DFT results

PBEsol run on TiLi4S4 (I-42m, #121) finished: crystal density = 1.887 g/cm3, average distance from each atom to its closest neighbor = 2.342 Å, cell parameter a = 5.830 Å, lattice parameter c = 10.56 Å, ⟨dNN⟩ (Ti site, 4-fold coordination) = 2.240 Å
PBEsol run on Co2Fe3 (P-3m1, #164), -1.5% biaxial strain parallel to (0001) finished: DOS near EF (about ±0.2 eV) = 0.674 states/eV per atom, electron spin polarization in an energy window around EF = -51.11 %, largest on-site spin moment = 2.709 μB, total energy per atom referenced to zero strain = 6.107 meV/atom, average of the two in-plane principal stresses (tension taken as positive) = -5.246 GPa
SOGGA run on Mg4SnO5 (I4) finished: CBM effective mass = 0.72 m0
vdW-DF-cx run on ZrCu3NaSe2S2 (Cmm2, #35) finished: V/N = 21.7 A^3/atom
r²SCAN+rVV10 run on VWTa2Te8 (P3m1, #156), +1.6% biaxial strain parallel to (0001) (remark: doubtful: the cells may be in different spin or electronic states, so their differences needn't come from the stated change) finished: DOS near EF (about ±0.4 eV) = 0.468 states/eV per atom, electron spin polarization in an energy window around EF = 12.34 %, total energy per atom referenced to zero strain = 5.680 meV/atom
PBE+U run on CrCs2O3 (Cmce, #64) finished: V/N = 23.0 A^3/atom
PET-OMAD-S (machine-learned potential) run on CdZn5S5Se (P3m1) finished: frequency of the lowest Γ-point optical mode (negative values denote imaginary frequencies) = 34.23 1/cm
PET-MAD-S 1.6 (machine-learned potential) run on La6As2SbBi3 (C2/m), +1% biaxial strain in the (010) plane finished: V/N = 34.3 A^3/atom
optPBE-vdW run on GaIn5Se6 (Cm, #8), +2% (001) biaxial strain, out-of-plane dimension fixed finished: computed min. direct gap = 0.178 eV
PBEsol run on HfAl2BaO6 (P21/c, #14), at 2.5 GPa finished: V/N = 13.1 A^3/atom
r2SCAN run on La2OSeF2 (R-3m, #166), at 16 GPa finished: harmonic mean of the directional hole effective masses = 1.264 m0
r2SCAN run on ordered PtIn0.75Ga0.25 (I4/mmm, #139) (remark: without LO-TO splitting) finished: highest phonon wavenumber at q = 0 (without LO–TO splitting) = 183 1/cm